At the r2SCAN level, a near-interfacial (V_O + N) defect in the a-Al2O3/bixbyite In2O3(001) heterostructure (1.2 Å deep in a-Al2O3, measured from interface 1) (remark: one site in one model; the passivant doesn't stay bonded at the defect; includes a wider rearrangement of the stack; the same calculation in HSE06 missed its lab check) shows a +5/+4 transition level above the VBM of bixbyite In2O3 of 0.44 eV.